At the scalar-relativistic Hartree-Fock level, the Re + Au system (two neutral atoms in free space) (lowest electronic state found, relative to the separate atoms) (remark: not checked against measurements) shows an interaction energy (1 Å apart) of 321.8 eV.